Computed values

formula & symmetry & method & nearest-neighbour Mn–O distance [Å] & nearest-neighbour Li–O distance [Å] & nearest-neighbour Cs–O distance [Å] \\
\hline
ordered Cs2.75Li0.25MnO4 & I-42m & r2SCAN+U & 1.69 & 2.05 & 2.87 \\